Relaxed structures from a DFT study of these cases:
- Pt on Si's site with added H near the interface of HfO2/SiO2 on Si0.75Ge0.25(001) strained to Si
- Pt on Si's site near the interface of HfO2/SiO2 on Si0.75Ge0.25(001) strained to Si

They can include metastable forms and reference structures, such as a clean host or a free molecule. Learned potentials proposed many of the starting structures, and made any amorphous part.

A periodic cell (Ge22H5Hf33O130PtSi99, charge -1), relaxed in r2SCAN:
290
Lattice="10.8885 0 0 0 10.8885 0 1.0626 -0.3853 38.1647" pbc="T T T"
O 2.846 2.782 0.05
O 8.316 8.147 0.099
Si 4.051 3.881 0.212
Si 9.479 9.286 0.192
Si 1.602 1.764 0.325
Si 2.005 7.077 0.292
Si 4.076 9.404 0.273
Si 7.21 6.996 0.397
Si 7.508 1.818 0.483
Si 9.15 3.587 0.479
Ge 2.837 0.074 1.537
Si 0.249 8.159 1.489
Si 8.52 0.067 1.627
Si 5.681 2.797 1.59
Si 3.077 5.523 1.63
Ge 5.596 8.199 1.624
Ge 8.312 5.408 1.727
Ge 0.077 2.773 1.759
Si 4.305 1.404 2.926
Ge 1.568 4.23 2.994
Si 9.816 6.812 2.954
Si 1.524 9.54 2.962
Ge 7.027 9.634 2.965
Si 6.918 4.108 3.122
Si 4.342 6.823 3.103
Si 9.772 1.31 3.167
Ge 8.412 8.182 4.343
Si 5.625 0.076 4.361
Si 8.349 2.732 4.416
Ge 2.943 2.755 4.355
Si 0.212 5.532 4.425
Si 2.917 8.219 4.36
Si 0.263 -0.029 4.465
Si 5.656 5.488 4.506
Si 4.288 9.588 5.74
Si 1.594 1.383 5.795
Si 6.99 1.389 5.758
Si 4.267 4.124 5.787
Si 9.739 4.118 5.758
Si 1.574 6.875 5.754
Si 7.049 6.85 5.809
Si 9.749 9.538 5.779
Ge 5.622 2.735 7.15
Si 0.207 2.752 7.136
Si 5.663 8.24 7.122
Ge 8.372 0.025 7.154
Si 2.969 0.059 7.162
Ge 2.91 5.501 7.164
Si 8.425 5.497 7.155
Ge 11.079 8.168 7.179
Si 9.762 1.396 8.538
Si 1.53 4.112 8.533
Ge 7.02 4.151 8.525
Si 4.322 6.891 8.5
Si 4.291 1.384 8.583
Si 9.731 6.817 8.605
Si 7.01 9.544 8.556
Ge 1.573 9.59 8.558
Si 5.692 0.034 9.934
Si 11.074 0.047 9.949
Si 2.962 2.836 9.886
Si 5.656 5.563 9.871
Ge 8.353 2.718 9.958
Si 11.096 5.446 9.954
Ge 2.974 8.194 9.973
Si 8.367 8.207 9.951
Si 1.626 1.407 11.191
Si 4.443 4.133 11.223
Si 9.7 4.123 11.304
Si 1.589 6.782 11.332
Si 7.01 6.837 11.298
Si 4.37 9.583 11.324
Si 6.937 1.414 11.381
Si 9.69 9.582 11.359
H 4.555 1.807 11.832
Ge 2.975 0.079 12.638
Ge 11.061 2.653 12.553
Pt 5.528 2.691 12.744
Si 3.053 5.454 12.688
Ge 8.316 5.456 12.73
Si 11.085 8.163 12.7
Si 8.275 0.028 12.835
Ge 5.679 8.177 12.755
Ge 1.612 4.024 13.892
Si 1.619 9.539 13.911
Si 9.758 1.325 14.085
Si 6.945 4.036 14.113
Si 9.753 6.824 14.076
Si 4.374 1.238 14.221
Si 4.253 6.85 14.185
Ge 7.007 9.507 14.376
Si 10.96 5.195 15.226
Si 0.524 0.146 15.321
Si 2.657 2.419 15.259
Si 8.704 3.012 15.317
Si 5.895 5.713 15.439
Si 3.222 8.665 15.381
Si 5.007 10.288 15.523
Si 8.263 7.818 15.626
O 1.521 1.357 15.796
O 9.858 4.097 15.823
O 7.069 6.75 15.925
H 0.823 5.816 16.34
O 3.052 3.274 16.594
O 8.17 2.227 16.664
O 11.165 10.206 16.733
O 5.15 5.358 16.862
O 2.422 8.548 16.856
H 5.286 10.592 16.959
O 8.902 8.071 17.137
Si 1.254 9.319 17.692
Si 2.591 3.366 18.129
O 6.465 3.513 18.148
Si 7.864 2.7 18.167
O 10.024 5.896 18.178
O 1.066 3.957 18.262
Si 5.309 4.635 18.278
Si 9.77 7.485 18.373
O 11.194 8.245 18.453
O 9.224 3.449 18.693
O 2.687 1.897 18.781
O 3.818 4.217 18.803
Si 10.499 4.475 18.81
O 1.972 10.239 18.828
O 7.494 1.446 19.103
O 5.926 5.582 19.454
Si 2.058 0.726 19.671
O 8.974 7.708 19.811
O 11.437 1.233 20.038
O 6.661 10.044 20.143
Si 7.529 0.52 20.404
O 10.723 4.727 20.39
O 9.114 0.212 20.645
O 2.905 0.536 21.038
Si 6.369 5.167 20.954
Si 10.387 1 21.214
O 7.815 4.516 21.246
Si 9.179 7.963 21.396
Hf 5.989 8.765 21.454
O 5.271 4.131 21.591
O 6.363 6.631 21.683
O 7.048 1.201 21.786
O 3.236 5.731 21.825
O 10.341 8.929 21.773
Hf 9.704 4.438 21.975
O 10.029 2.388 22.059
O 4.139 8.204 22.061
O 7.834 8.539 22.225
O 2.833 3.116 22.322
Si 3.875 4.336 22.343
O 9.313 6.554 22.257
O 1.537 7.673 22.312
O 11.06 0.259 22.496
Si 2.999 7.157 22.532
O 5.392 10.241 22.726
Hf 3.126 1.005 22.934
O 11.275 4.787 23.307
Hf 0.683 9.211 23.287
Hf 7.564 6.601 23.491
O 2.578 9.927 23.455
Hf 6.565 0.825 23.671
O 4.885 1.925 23.729
O 1.582 1.792 23.901
O 3.829 4.566 24.005
O 6.453 4.971 23.982
Hf 10.425 1.517 24.108
O 8.844 4.836 24.119
O 8.397 1.953 24.157
O 3.329 7.173 24.209
O 5.865 7.579 24.214
Hf 1.832 3.805 24.328
Hf 4.433 9.161 24.275
O 11.448 7.805 24.822
Hf 10.414 6.009 24.884
O 8.713 7.427 24.945
O 10.62 10.58 24.89
O 6.209 10.123 25.041
Hf 5.023 5.89 25.143
O 3.704 0.312 25.218
Hf 7.491 3.577 25.168
O 10.985 3.046 25.416
O 1.364 5.456 25.623
O 6.566 1.645 25.692
Hf 4.526 2.171 25.863
O 2.704 2.988 26.058
O 5.574 3.982 26.097
Hf 2.143 7.292 26.164
O 3.702 8.746 26.183
O 6.685 6.247 26.483
O 3.744 5.995 26.666
O 8.59 9.746 26.676
O 9.777 5.973 26.763
Hf 6.807 -0.264 26.901
Hf 8.284 7.561 26.935
Hf 10.509 10.395 26.943
O 1.443 0.75 27.005
O 1.269 9.097 27.023
O 7.984 3.732 27.061
Hf 3.01 10.45 27.054
O 9.912 1.427 27.189
Hf 0.929 2.691 27.31
O 4.678 0.873 27.506
O 6.476 8.8 27.707
Hf 6.498 4.892 28.048
O 1.932 6.881 28.226
O 9.962 7.925 28.171
O 7.253 1.112 28.34
O 10.378 3.89 28.353
Hf 8.865 2.472 28.529
O 2.227 3.771 28.474
O 4.89 3.656 28.623
Hf 3.369 5.45 28.65
O 8.013 6.149 28.704
Hf 9.945 5.833 28.901
O 5.213 6.372 29.003
O 2.761 9.698 29.02
O 10.607 10.312 29.029
Hf 0.822 8.49 29.13
Hf 5.584 1.858 29.355
O 0.913 1.846 29.501
Hf 5.751 8.312 29.539
O 7.288 3.446 29.555
O 5.397 10.469 29.816
O 3.714 1.487 30.046
O 11.056 6.916 30.264
O 9.267 1.859 30.424
Hf 2.344 2.95 30.353
O 2.888 5.093 30.535
O 7.37 8.191 30.513
Hf 10.888 0.469 30.737
Hf 3.592 10.344 30.673
O 9.527 4.646 30.883
O 4.389 8.452 31.038
O 0.909 9.341 31.038
O 5.838 2.485 31.386
Hf 7.917 3.224 31.546
O 1.935 0.836 31.753
O 1.041 3.665 31.805
Si 10.563 4.483 32.104
Si 7.699 8.385 32.084
O 3.489 3.36 32.221
O 7.06 4.912 32.214
O 9.159 7.822 32.346
Hf 11.153 7.848 32.294
O 9.868 0.075 32.428
O 2.38 7.191 32.409
O 7.451 9.932 32.461
Hf 2.499 5.163 32.615
Si 4.821 2.581 32.663
O 7.791 1.684 32.773
O 11.221 5.792 32.771
O 3.198 9.818 32.85
O 6.486 7.572 32.896
O 4.251 1.095 33.028
Si 8.395 0.227 33.073
Si 2.736 0.456 33.142
O 4.712 5.924 33.087
Hf 4.041 7.931 33.11
O 9.736 3.569 33.199
Si 6.362 5.918 33.234
O 5.433 3.303 33.99
O 11.184 8.711 34.075
O 1.913 0.765 34.457
O 2.427 5.178 34.573
O 7.175 5.823 34.644
O 8.246 0.049 34.695
Si 9.963 3.42 34.865
O 3.402 7.591 34.961
O 11.493 2.871 35.188
O 8.768 2.493 35.395
O 9.625 4.903 35.398
O 9.247 7.459 35.373
O 3.474 2.534 35.456
Si 5.102 2.789 35.523
Si 10.744 8.13 35.511
Si 1.943 1.952 35.577
Si 8.478 6.05 35.605
Si 2.425 6.431 35.597
Si 7.79 1.225 35.708
O 6.177 1.552 35.654
O 11.804 6.961 35.86
O 5.439 3.794 36.759
O 10.81 9.209 36.75
O 1.853 1.269 37.038
O 2.837 5.867 37.063
O 7.867 5.98 37.104
O 8.121 0.766 37.207
H 5.788 9.59 37.227
H 10.705 3.632 37.32
O 4.026 7.92 37.951

A periodic cell (Ge22H5Hf33O130PtSi99, charge +1), relaxed in HSE06:
290
Lattice="10.8885 0 0 0 10.8885 0 1.0626 -0.3853 38.1647" pbc="T T T"
O 2.822 2.749 0.125
Si 4.029 3.839 0.232
O 8.296 8.121 0.175
Si 9.463 9.25 0.208
Si 1.577 1.727 0.333
Si 1.983 7.043 0.288
Si 4.051 9.377 0.281
Si 7.189 6.965 0.406
Si 7.479 1.779 0.493
Si 9.113 3.545 0.499
Ge 2.807 0.038 1.549
Si 0.228 8.114 1.5
Si 8.497 0.03 1.636
Si 5.653 2.747 1.613
Si 3.05 5.49 1.635
Ge 5.565 8.162 1.632
Ge 8.276 5.365 1.743
Ge 10.929 2.73 1.768
Si 4.272 1.352 2.942
Ge 1.532 4.196 2.986
Si 9.79 6.767 2.955
Si 1.497 9.499 2.965
Ge 6.998 9.596 2.963
Si 6.883 4.062 3.131
Si 4.312 6.785 3.108
Si 9.742 1.268 3.176
Ge 2.901 2.716 4.349
Ge 8.38 8.136 4.337
Si 5.591 0.016 4.373
Si 8.316 2.688 4.416
Si 0.175 5.484 4.429
Si 2.887 8.18 4.361
Si 5.62 5.443 4.505
Si 0.237 10.816 4.463
Si 6.954 1.341 5.745
Si 1.54 6.837 5.74
Si 1.559 1.343 5.794
Si 4.225 4.084 5.774
Si 9.698 4.073 5.758
Si 7.019 6.795 5.799
Si 4.259 9.523 5.758
Si 9.721 9.493 5.762
Ge 8.331 -0.031 7.129
Ge 5.582 2.694 7.128
Si 11.046 2.703 7.132
Si 5.628 8.145 7.133
Si 2.944 0.022 7.155
Ge 2.866 5.457 7.153
Si 8.39 5.454 7.156
Ge 11.046 8.126 7.168
Si 9.707 1.334 8.52
Si 1.467 4.089 8.507
Ge 6.969 4.101 8.512
Si 4.276 6.798 8.529
Ge 1.548 9.55 8.53
Si 6.995 9.458 8.516
Si 4.272 1.352 8.572
Si 9.7 6.776 8.592
Si 2.878 2.789 9.844
Si 5.68 -0.052 9.867
Si 11.024 -0.012 9.914
Ge 8.323 2.695 9.948
Si 11.052 5.415 9.95
Si 5.624 5.453 9.938
Si 8.335 8.147 9.944
Ge 2.942 8.159 9.959
Si 1.54 1.388 11.127
Si 6.977 1.231 11.325
H 5.013 2.078 11.341
Si 4.202 4.128 11.269
Si 9.657 4.098 11.303
Si 1.534 6.783 11.304
Si 6.967 6.797 11.303
Si 4.362 9.547 11.279
Si 9.679 9.526 11.331
Ge 2.982 0.132 12.502
Ge 11.043 2.654 12.538
Pt 5.717 2.796 12.623
Ge 8.267 5.416 12.734
Si 2.976 5.541 12.744
Ge 5.683 8.19 12.743
Si 11.073 8.153 12.704
Si 8.339 -0.024 12.844
Si 1.648 9.593 13.839
Ge 1.531 4.087 13.875
Si 4.362 1.409 14.003
Si 9.773 1.343 14.084
Si 9.703 6.824 14.087
Si 4.26 6.93 14.2
Si 6.898 4.037 14.265
Ge 7.033 9.51 14.351
Si 2.68 2.556 15.206
Si 0.584 0.185 15.275
Si 10.908 5.219 15.253
Si 3.265 8.812 15.335
Si 8.707 2.977 15.379
Si 5.073 10.482 15.365
Si 5.839 5.769 15.514
O 1.693 1.33 15.625
Si 8.251 7.835 15.656
O 9.832 4.095 15.816
O 7.051 6.776 15.923
H 0.809 5.842 16.332
O 3.053 3.32 16.575
O 8.203 2.176 16.701
O 11.237 10.287 16.689
H 5.322 0.026 16.768
O 2.501 8.691 16.801
O 5.087 5.454 16.915
O 8.924 8.09 17.123
Si 1.302 9.391 17.677
O 6.479 3.573 17.997
Si 2.585 3.384 18.13
Si 7.857 2.737 18.187
O 1.068 3.991 18.232
O 10.065 5.931 18.156
Si 5.314 4.654 18.298
O 11.242 8.271 18.343
Si 9.814 7.515 18.37
O 9.218 3.506 18.65
O 2.661 1.899 18.721
O 3.83 4.201 18.795
Si 10.507 4.509 18.824
O 1.984 10.274 18.837
O 7.424 1.548 19.159
O 5.955 5.557 19.468
Si 2.07 0.765 19.694
O 9.038 7.76 19.789
O 0.565 1.263 20.052
O 6.659 10.09 20.137
Si 7.524 0.559 20.425
O 10.724 4.743 20.388
O 9.123 0.278 20.579
O 2.94 0.595 21.03
Si 6.384 5.191 20.991
Si 10.383 1.036 21.218
O 7.823 4.533 21.256
Si 9.201 7.996 21.393
Hf 5.993 8.812 21.472
O 5.274 4.168 21.61
O 6.379 6.67 21.67
O 7.081 1.205 21.822
O 3.246 5.768 21.834
O 10.365 8.953 21.766
Hf 9.712 4.469 22.006
O 4.151 8.235 22.029
O 10.03 2.421 22.055
O 9.313 6.582 22.231
O 7.855 8.571 22.2
O 2.852 3.155 22.34
O 1.557 7.714 22.312
Si 3.882 4.38 22.367
O 11.026 0.282 22.498
Si 3.017 7.199 22.533
O 5.404 10.272 22.749
Hf 3.142 1.045 22.953
O 11.277 4.813 23.316
Hf 0.698 9.241 23.295
O 2.592 9.967 23.444
Hf 7.577 6.648 23.497
Hf 6.578 0.852 23.709
O 4.892 1.948 23.75
O 1.581 1.823 23.882
O 3.834 4.614 24.018
O 6.47 5.022 23.989
Hf 10.432 1.547 24.118
O 8.854 4.873 24.106
O 8.404 1.993 24.172
O 3.35 7.225 24.205
O 5.878 7.621 24.207
Hf 1.841 3.834 24.345
Hf 4.438 9.204 24.299
O 11.461 7.832 24.823
Hf 10.423 6.037 24.9
O 10.638 10.615 24.898
O 8.729 7.446 24.951
O 6.216 10.157 25.066
O 3.709 0.336 25.23
Hf 7.496 3.615 25.181
Hf 5.04 5.927 25.155
O 11.001 3.069 25.422
O 1.374 5.488 25.624
O 6.574 1.681 25.702
Hf 4.536 2.195 25.882
O 2.71 3.008 26.056
O 5.582 4.014 26.091
Hf 2.153 7.319 26.176
O 3.705 8.778 26.194
O 6.696 6.268 26.491
O 3.752 6.03 26.672
O 8.606 9.765 26.689
O 9.782 5.993 26.772
Hf 6.822 -0.251 26.929
O 1.453 0.773 27.02
Hf 8.297 7.58 26.952
O 1.275 9.119 27.037
Hf 10.524 10.428 26.952
O 7.982 3.753 27.076
Hf 3.014 10.472 27.079
O 9.925 1.456 27.205
Hf 0.93 2.709 27.323
O 4.689 0.893 27.514
O 6.506 8.813 27.729
Hf 6.505 4.915 28.06
O 1.936 6.897 28.231
O 9.969 7.926 28.189
O 7.258 1.133 28.352
O 10.381 3.909 28.368
Hf 8.867 2.494 28.544
O 2.237 3.777 28.483
O 4.903 3.668 28.621
Hf 3.37 5.463 28.652
O 8.018 6.168 28.71
Hf 9.95 5.851 28.911
O 5.21 6.386 29.009
O 2.763 9.712 29.038
O 10.616 10.323 29.031
Hf 0.825 8.504 29.139
Hf 5.59 1.877 29.363
O 0.914 1.86 29.522
O 7.289 3.458 29.573
Hf 5.764 8.322 29.555
O 5.399 10.469 29.807
O 3.727 1.499 30.064
O 11.059 6.928 30.279
O 9.259 1.863 30.433
Hf 2.35 2.959 30.362
O 2.891 5.095 30.537
O 7.373 8.199 30.54
Hf 10.885 0.476 30.743
Hf 3.607 10.356 30.683
O 9.533 4.636 30.921
O 0.893 9.348 31.047
O 4.408 8.47 31.061
O 5.849 2.482 31.409
Hf 7.921 3.226 31.559
O 1.94 0.834 31.763
O 1.058 3.676 31.824
Si 10.577 4.482 32.13
Si 7.707 8.396 32.104
O 3.503 3.375 32.224
O 7.067 4.908 32.249
Hf 11.152 7.851 32.297
O 9.873 0.083 32.438
O 2.39 7.202 32.423
O 9.164 7.835 32.37
O 7.457 9.94 32.481
Hf 2.51 5.176 32.611
Si 4.821 2.585 32.672
O 7.81 1.695 32.803
O 11.234 5.798 32.779
O 6.501 7.578 32.921
O 3.21 9.828 32.864
O 4.243 1.109 33.049
Si 8.405 0.233 33.082
Si 2.737 0.46 33.149
O 4.725 5.94 33.105
Hf 4.05 7.941 33.12
O 9.772 3.567 33.241
Si 6.371 5.928 33.25
O 5.417 3.296 34.016
O 11.184 8.692 34.101
O 1.911 0.767 34.465
O 2.431 5.179 34.577
O 8.259 0.043 34.707
O 7.178 5.827 34.667
Si 9.976 3.409 34.894
O 3.415 7.59 34.983
O 11.5 2.864 35.251
O 8.793 2.474 35.438
O 9.619 4.88 35.447
O 9.258 7.435 35.422
O 3.477 2.505 35.511
Si 5.1 2.764 35.534
Si 10.753 8.108 35.526
Si 1.944 1.933 35.594
Si 8.478 6.034 35.621
Si 2.438 6.428 35.592
Si 7.799 1.215 35.71
O 6.189 1.544 35.669
O 11.825 6.961 35.901
O 5.427 3.746 36.801
O 10.797 9.176 36.787
O 1.849 1.231 37.054
O 2.841 5.845 37.065
O 7.855 5.963 37.122
O 8.1 0.746 37.222
H 5.769 9.566 37.245
H 10.676 3.603 37.353
O 3.991 7.904 37.992

A periodic cell (Ge22H5Hf33O130PtSi99, charge +1), relaxed in HSE06:
290
Lattice="10.8885 0 0 0 10.8885 0 1.0626 -0.3853 38.1647" pbc="T T T"
O 2.854 2.786 0.124
Si 4.057 3.883 0.225
O 8.321 8.159 0.171
Si 9.487 9.289 0.203
Si 1.608 1.766 0.337
Si 2.011 7.087 0.29
Si 4.08 9.417 0.281
Si 7.214 7.003 0.406
Si 7.51 1.823 0.496
Si 9.147 3.587 0.499
Si 0.258 8.163 1.5
Ge 2.842 0.082 1.553
Si 8.53 0.073 1.636
Si 5.69 2.808 1.612
Si 3.081 5.533 1.635
Ge 5.595 8.204 1.633
Ge 8.312 5.41 1.742
Ge 0.074 2.773 1.771
Si 4.309 1.412 2.932
Ge 1.565 4.242 2.989
Si 9.822 6.815 2.954
Si 1.528 9.545 2.97
Ge 7.029 9.642 2.963
Si 6.925 4.117 3.143
Si 4.343 6.828 3.11
Si 9.776 1.312 3.178
Ge 2.939 2.766 4.349
Ge 8.414 8.185 4.338
Si 5.63 0.085 4.358
Si 8.361 2.738 4.424
Si 0.207 5.535 4.427
Si 2.922 8.227 4.362
Si 0.271 -0.024 4.472
Si 5.659 5.502 4.517
Si 6.996 1.391 5.749
Si 1.57 6.881 5.74
Si 4.295 9.6 5.733
Si 1.599 1.394 5.797
Si 4.266 4.131 5.777
Si 9.747 4.123 5.772
Si 7.057 6.86 5.818
Si 9.754 9.537 5.769
Ge 8.381 0.029 7.14
Ge 5.625 2.741 7.131
Ge 2.909 5.513 7.146
Si 5.677 8.273 7.118
Si 2.974 0.064 7.155
Si 0.223 2.76 7.151
Si 8.422 5.494 7.166
Ge 11.077 8.166 7.171
Si 9.766 1.391 8.525
Si 1.552 4.135 8.54
Ge 7.001 4.143 8.531
Si 4.304 6.932 8.457
Ge 1.569 9.598 8.537
Si 4.314 1.384 8.567
Si 9.735 6.812 8.598
Si 7.038 9.561 8.561
Si 5.626 5.61 9.824
Si 5.687 0.041 9.94
Si 11.068 0.039 9.933
Si 2.963 2.793 9.874
Si 8.377 8.197 9.946
Ge 8.35 2.698 9.961
Si 11.095 5.449 9.955
Ge 2.966 8.209 9.956
Si 1.611 1.406 11.167
Si 4.314 4.27 11.193
Si 9.706 4.104 11.288
Si 1.582 6.801 11.31
Si 6.991 6.837 11.276
Si 4.391 9.571 11.303
Si 9.721 9.551 11.34
Si 7.033 1.316 11.421
H 5.986 3.668 11.406
Ge 11.06 2.641 12.545
Ge 3.049 0.149 12.56
Pt 5.502 2.699 12.669
Ge 8.287 5.424 12.685
Si 2.993 5.514 12.75
Si 11.124 8.179 12.7
Ge 5.688 8.179 12.75
Si 8.335 -0.066 12.861
Ge 1.579 4.023 13.897
Si 1.687 9.6 13.882
Si 9.737 6.811 14.038
Si 9.789 1.283 14.07
Si 6.898 3.988 14.099
Si 4.431 1.315 14.24
Si 4.242 6.907 14.194
Ge 7.024 9.458 14.389
Si 10.884 5.164 15.202
Si 0.562 0.152 15.313
Si 2.665 2.469 15.277
Si 8.66 2.899 15.299
Si 5.809 5.691 15.445
Si 3.248 8.734 15.389
Si 5.064 10.335 15.507
Si 8.256 7.745 15.625
O 1.58 1.348 15.748
O 9.724 4.088 15.699
O 7.116 6.595 15.807
H 0.711 5.765 16.342
O 8.138 2.159 16.647
O 3.038 3.302 16.605
O 11.184 10.208 16.695
O 2.444 8.598 16.833
O 5.112 5.376 16.873
H 5.332 10.684 16.93
O 8.873 8 17.118
Si 1.256 9.333 17.695
O 6.457 3.516 18.031
Si 7.842 2.686 18.157
Si 2.574 3.364 18.156
O 1.054 3.961 18.247
O 10.031 5.88 18.172
Si 5.308 4.621 18.29
Si 9.766 7.46 18.379
O 11.187 8.23 18.374
O 9.214 3.443 18.608
O 2.657 1.881 18.754
O 3.819 4.198 18.801
Si 10.485 4.459 18.828
O 1.95 10.247 18.825
O 7.441 1.473 19.113
O 5.951 5.542 19.447
Si 2.045 0.731 19.696
O 8.989 7.719 19.794
O 11.429 1.231 20.052
O 6.643 10.053 20.132
Si 7.51 0.523 20.412
O 10.691 4.685 20.392
O 9.104 0.238 20.596
O 2.909 0.548 21.034
Si 6.372 5.171 20.974
Si 10.365 1.005 21.223
O 7.807 4.505 21.242
Si 9.179 7.967 21.395
Hf 5.979 8.783 21.473
O 5.259 4.152 21.594
O 6.369 6.645 21.662
O 7.051 1.189 21.796
O 3.228 5.743 21.834
O 10.351 8.92 21.758
Hf 9.685 4.436 22.015
O 4.135 8.21 22.026
O 10.013 2.39 22.059
O 9.294 6.553 22.232
O 7.839 8.547 22.209
O 2.842 3.128 22.333
O 1.542 7.689 22.313
Si 3.87 4.355 22.361
O 11.011 0.253 22.503
Si 3.002 7.175 22.533
O 5.388 10.25 22.744
Hf 3.126 1.018 22.951
O 11.261 4.789 23.315
Hf 0.682 9.216 23.292
O 2.576 9.94 23.448
Hf 7.561 6.628 23.5
Hf 6.564 0.834 23.693
O 4.879 1.927 23.74
O 1.566 1.803 23.878
O 3.823 4.588 24.013
O 6.455 5 23.987
Hf 10.42 1.524 24.122
O 8.838 4.851 24.11
O 8.389 1.972 24.164
O 3.337 7.201 24.205
O 5.863 7.601 24.203
Hf 1.827 3.814 24.341
Hf 4.425 9.184 24.298
O 11.448 7.812 24.823
Hf 10.411 6.017 24.899
O 8.717 7.428 24.949
O 10.626 10.594 24.902
O 6.204 10.143 25.059
O 3.695 0.32 25.223
Hf 7.48 3.595 25.181
Hf 5.025 5.906 25.153
O 10.991 3.05 25.422
O 1.363 5.469 25.62
O 6.56 1.665 25.692
Hf 4.523 2.178 25.873
O 2.698 2.991 26.054
O 5.567 3.996 26.092
Hf 2.141 7.302 26.175
O 3.693 8.762 26.191
O 6.685 6.255 26.488
O 3.741 6.015 26.672
O 8.594 9.755 26.685
O 9.774 5.983 26.773
Hf 6.811 -0.259 26.922
Hf 8.288 7.569 26.949
O 1.443 0.76 27.022
O 1.267 9.107 27.035
Hf 10.512 10.413 26.956
O 7.971 3.741 27.073
Hf 3.003 10.458 27.075
O 9.916 1.443 27.205
Hf 0.924 2.698 27.326
O 4.677 0.884 27.508
O 6.495 8.806 27.725
Hf 6.498 4.908 28.062
O 1.926 6.885 28.23
O 9.963 7.922 28.183
O 7.247 1.127 28.346
O 10.373 3.9 28.366
Hf 8.86 2.485 28.542
O 2.231 3.771 28.484
O 4.898 3.667 28.631
Hf 3.366 5.456 28.656
O 8.013 6.163 28.709
Hf 9.946 5.845 28.91
O 5.206 6.384 29.009
O 2.759 9.703 29.033
O 10.61 10.315 29.035
Hf 0.821 8.498 29.138
Hf 5.584 1.87 29.364
O 0.912 1.855 29.525
O 7.287 3.455 29.572
Hf 5.762 8.321 29.556
O 5.391 10.468 29.807
O 3.722 1.495 30.065
O 11.053 6.927 30.277
O 9.255 1.858 30.432
Hf 2.348 2.957 30.366
O 2.884 5.094 30.54
O 7.375 8.212 30.54
Hf 10.883 0.473 30.746
Hf 3.596 10.352 30.682
O 9.536 4.634 30.92
O 0.901 9.347 31.046
O 4.404 8.469 31.059
O 5.85 2.479 31.407
Hf 7.921 3.227 31.558
O 1.94 0.836 31.768
O 1.059 3.674 31.829
Si 10.58 4.483 32.131
Si 7.711 8.403 32.105
O 3.507 3.378 32.225
O 7.072 4.911 32.251
Hf 11.157 7.852 32.297
O 9.876 0.087 32.444
O 2.395 7.202 32.425
O 9.169 7.841 32.368
O 7.461 9.945 32.493
Hf 2.513 5.177 32.617
Si 4.826 2.587 32.673
O 7.813 1.701 32.807
O 11.238 5.799 32.778
O 6.505 7.582 32.918
O 3.214 9.832 32.864
Si 8.409 0.24 33.092
O 4.247 1.114 33.055
O 4.732 5.943 33.111
Hf 4.057 7.944 33.118
Si 2.742 0.464 33.154
O 9.775 3.575 33.244
Si 6.379 5.933 33.253
O 5.428 3.303 34.011
O 11.196 8.701 34.096
O 1.923 0.777 34.474
O 2.436 5.195 34.584
O 8.265 0.059 34.718
O 7.191 5.839 34.668
Si 9.986 3.424 34.897
O 3.423 7.607 34.983
O 11.511 2.877 35.251
O 8.803 2.492 35.443
O 9.632 4.897 35.447
O 9.271 7.455 35.42
O 3.49 2.526 35.509
Si 5.113 2.784 35.533
Si 10.766 8.127 35.525
Si 1.958 1.95 35.596
Si 8.492 6.052 35.621
Si 2.447 6.447 35.597
Si 7.809 1.234 35.72
O 6.199 1.564 35.679
O 11.835 6.98 35.906
O 5.444 3.78 36.789
O 10.815 9.205 36.778
O 1.872 1.259 37.063
O 2.86 5.88 37.073
O 7.875 5.993 37.126
O 8.116 0.777 37.234
H 5.798 9.607 37.245
H 10.714 3.649 37.355
O 4.02 7.944 37.988
